First-principles data

## C1 Si3 [P3m1], N_C, 1 in 9
GFN1-xTB (tight binding) results
electronic DOS in a window of about ±0.4 eV centered on the Fermi energy: 0.212 states/eV per atom

## C6 Mo3 Nb1 W2 [P3m1]
r2SCAN results
electronic DOS in a window of about ±0.4 eV centered on the Fermi energy: 0.268 states/eV per atom